Simulation summary

With r2SCAN+rVV10 shifted to the HSE06 gap, we obtain for C16H14Cl2N2 (space group P-1, no. 2) a refractive index at 589 nm (nearly perpendicular to the ab plane) of 1.80, a refractive index at 589 nm (at 42° from b) of 1.82 and a refractive index at 589 nm (at 27° from a) of 1.89.

With r2SCAN+rVV10 shifted to the HSE06 gap, we obtain for BaAl2(CO3)2(OH)4·3H2O (space group P-1) a refractive index at 589 nm (perpendicular to the ac plane) of 1.54, a refractive index at 589 nm (nearly perpendicular to the bc plane) of 1.62 and a refractive index at 589 nm (at 5° from c) of 1.63.

Calculations on Ag2UO2F4 (space group C2/m, no. 12) with r2SCAN shifted to the HSE06 gap yield a refractive index at 589 nm (at 36° from a) of 1.79, a refractive index at 589 nm (along b) of 1.88 and a refractive index at 589 nm (at 45° from c) of 2.04.

Calculations on MgFeF4 (space group Cmmm, no. 65) with r2SCAN+U shifted to the HSE06 gap yield a refractive index at 589 nm (along a) of 1.46, a refractive index at 589 nm (along b) of 1.46 and a refractive index at 589 nm (along c) of 1.48.

Calculations on Tl2LaYS4 (space group P2/m, no. 10) with r2SCAN+rVV10 shifted to the HSE06 gap yield a refractive index at 589 nm (along b) of 2.72, a refractive index at 589 nm (along a) of 2.72 and a refractive index at 589 nm (perpendicular to the ab plane) of 2.78.

Calculations on HgCo(CO3)2 (space group R-3) with r2SCAN+U shifted to the HSE06 gap yield a refractive index at 589 nm (across c) of 2.00 and a refractive index at 589 nm (along c) of 1.76.

With r2SCAN+rVV10 shifted to the HSE06 gap, we obtain for K3PaU2As6 (space group C2/m, no. 12) a refractive index at 589 nm (nearly perpendicular to the ab plane) of 2.96, a refractive index at 589 nm (along b) of 4.03 and a refractive index at 589 nm (at 4° from a) of 4.08.

With r2SCAN shifted to the HSE06 gap, we obtain for LiAcBiH (space group P3m1, no. 156) a refractive index at 589 nm (across c) of 3.98 and a refractive index at 589 nm (along c) of 4.12.